Task: estimate the r2SCAN result for In2Ga4P2Sb3As in P1, No. 1.
Answer: mean distance from Sb to its 4 nearest neighbours 2.683 Å

Q: What does optB88-vdW give for a (001) film of SrS (about 9 Å thick, with Ba for the outermost Sr)?
A: The ionization potential is 3.21 eV.

Q: What does PBE+D3(BJ) give for an ultrathin sheet of BiSbSTe2 in R3m, No. 160 (1-layer)?
A: The mean distance to the nearest neighbour is 2.921 Å, the height between the outermost atoms is 7.228 Å and the lattice constant a is 4.176 Å.

Q: What does PBE+D3(BJ) give for an ultrathin sheet of ScSbSTe2 in Cm, No. 8 (1-layer)?
A: The cleavage energy is 0.42 J/m2.